Simulation summary

Formula, Case, Theory, Remark, "Log10 of the backward rate constant in s⁻¹ (300 °C, per site at unit coverages)"
reaction acac* + HI* → Hacac* + I* on Ru(0001), "Hacac: acetylacetone (enol), acac: acetylacetonate", harmonic transition-state theory on rev-vdW-DF2, this method missed its lab check on barriers, -1.4
Ta(NH)I5* + H* → Ta(NH)I4* + HI* on the N-terminated ε-TaN(10-11) surface, -, harmonic transition-state theory on rev-vdW-DF2, "this method missed its lab check on barriers; the barrier may be far too high, as the path may not begin at the reactant's lowest pose; probably too high; only an estimate, as no saddle converged", -17.0